r²SCAN run on trigonal Mg₆Pd₂Au [P3̄m1] finished: states at the Fermi level = 0.33 per eV per atom
r2SCAN+rVV10 run on monoclinic CaCuMnTe₃ [P2₁/m] finished: site moments (Mn) = 4.19 μB
r2SCAN+rVV10 run on rhombohedral DyH₂I [R3̄m] finished: nearest neighbours (Dy–H) = 2.21 Å, nearest neighbours (Dy–I) = 3.09 Å
r2SCAN+rVV10 run on triclinic C₇H₅ClN₄ [P1̄] finished: hole mass (at 3° from a) = 2.1 m_e, hole mass (at 4° from the normal to the ab plane) = 4.2 m_e, hole mass (at 4° from b) = 9.1 m_e